Simulation summary

| formula | symmetry | functional | E_f [eV per atom] |
|---|---|---|---|
| triclinic Rb₂LiNp₃S₈ | P1 | r²SCAN+rVV10 | -1.64 |